Crystal & Space group & System & Method & Remark & ΔH$_{f}$ [eV/atom] \\
\hline
VMoZrN$_{3}$ & Imm2, No. 44 & - & N12 & - & -0.7 \\
ordered Sc$_{3}$Sn$_{0.5}$Ge$_{0.5}$Te$_{2}$ & C2/m, No. 12 & - & r²SCAN & - & -1.2 \\
HfTi3Bi2P2 & P3m1 & - & PET-MAD-S 1.6 (machine-learned potential) & - & -0.9 \\
Al$_{6}$MoNb & Cmmm, No. 65 & - & PET-OMAD-S (machine-learned potential) & - & -0.3 \\
Ni$_{4}$Zr$_{3}$Ge$_{4}$ & Immm, No. 71 & - & SOGGA & doubtful: it includes the strain energy of another functional's geometry & -0.8 \\
CuMgSb & P6$_{3}$/mmc, No. 194 & - & GGA-PBEsol & - & -0.1 \\
Ga$_{3}$In$_{4}$P$_{6}$Sb & R3m, No. 160 & - & PET-OMat-S (machine-learned potential) & - & -0.2 \\
AlNb2Mo & P4/mmm & - & RPA@r2SCAN & - & -0.2 \\
CaOsF6 & R-3m & - & r²SCAN & - & -2.7 \\
Hf$_{3}$Ba$_{4}$Se$_{10}$ & I4/mmm, No. 139 & - & PET-MAD-S 1.6 (machine-learned potential) & - & -1.9 \\
ordered CuGaS$_{0.5}$Te$_{1.5}$ & Pc, No. 7 & P1 configuration, 42% heteroatomic pairs & HSE06 & - & -0.5 \\
Pt$_{4}$V$_{3}$ & I4/mmm, No. 139 & - & PET-OMAD-S (machine-learned potential) & - & -0.4 \\
WNb$_{2}$TaC$_{4}$ & R3m, No. 160 & - & OFR2 & - & -0.5 \\
Au2GeSe3 & Cc & - & GGA-PBEsol & - & -0.1 \\
ordered Na$_{0.25}$Li$_{0.75}$TaO$_{3}$ & Im$\bar{3}$, No. 204 & - & GGA-PBEsol & - & -2.8 \\
Pt7Sn & Fm-3m & - & WC & doubtful: it includes the strain energy of another functional's geometry & -0.2 \\
Bi$_{2}$S$_{2}$Te & Immm, No. 71 & - & PET-OMat-S (machine-learned potential) & - & -0.2 \\
In$_{2}$Au$_{5}$Cu & Pmm2, No. 25 & - & MACE-MPA-0 (machine-learned potential) & - & -0.1 \\
RhOsLa$_{2}$Si$_{4}$ & Amm2, No. 38 & - & HSE06 & doubtful: it includes the strain energy of another functional's geometry & -1.0 \\
Zn$_{2}$HgPbSe$_{4}$ & P3m1, No. 156 & - & MACE-MPA-0 (machine-learned potential) & - & -0.5 \\
ZrIn$_{2}$Se$_{3}$ & P2$_{1}$/m, No. 11 & - & rev-vdW-DF2 & - & -0.9 \\
VSn$_{3}$N & C2/m, No. 12 & - & PET-OMAD-S (machine-learned potential) & doubtful: the cells may differ in a second way, such as a distortion that only some of them made, so their differences needn't come from the stated change & 0.0 \\
AuRbH$_{2}$S$_{2}$ & Pm, No. 6 & - & r²SCAN & - & -0.4 \\
RuIr3Ni4Ge4 & P3m1 & - & PET-OMat-S (machine-learned potential) & - & -0.1 \\